Computed values

tetragonal La$_{2}$Zn$_{2}$AsSbO$_{2}$ (space group P4mm), +0.8% biaxial strain in the (001) plane / PBEsol (remark: without LO-TO splitting) / maximum zone-center phonon frequency (no LO-TO splitting): 396 cm^-1